Computed values

DD-PBE0 on HSE06 geometries predicts that niobium incorporated on the zirconium sublattice complexed with an oxygen vacancy (Nb_Zr–V_O) in m-zirconium dioxide (charge +2, spin 1/2, on the O site with 3 Zr at a mean 2.09 Å, about C1 symmetry, nucleus: Nb with 6 O at 1.93 to 2.24 Å, part of the defect and with the most spin) (remark: not checked against measurements) has a CQ(⁹³Nb) of 85.0 MHz. HSE06 gives niobium incorporated on the hafnium sublattice complexed with silicon incorporated on the hafnium sublattice (Nb_Hf–Si_Hf) in monoclinic hafnia (space group P21/c) (charge -1, spin 1, about C1 symmetry, nucleus: Nb with 7 O at 2.10 to 2.31 Å, part of the defect and with the most spin) (remark: not checked against measurements) a CQ(⁹³Nb) of -59.3 MHz and an EFG asymmetry parameter η of 0.75.